4H-silicon carbide, $\mathrm{Be_{C}}$ center, 4H polytype, charge +2, on the C site with 4 Si at 1.89 Å, atom: Si with 3 C at 1.86 to 2.10 Å and 1 Be at 2.44 Å, 1.8 Å from the defect by r²SCAN => Bader charge of Si (ground state) 1.90 e, change in the Bader charge of Si (from the perfect crystal) -0.83 e
bare β-Si$_{3}$N$_{4}$ (10-10) surface, surface Si atom (bonded to 3 N, and to O of the adsorbate; 0.3 Å above the adsorbate-free surface's top heavy atom; one of 2 alike) beside reacted acetylacetone (enol) (split into C5H7O2 (on Si) and H (on N)), adsorbate coverage of 0.76 per nm² by r²SCAN on r²SCAN+rVV10 geometries (remark: other products may be lower) => Bader charge of Si (ground state) 3.12 e, Bader charge of Si (with the core hole, counting its charge) 3.17 e, range of the initial-state Si 2p3/2 shifts over the like atoms (highest less lowest) 0.08 eV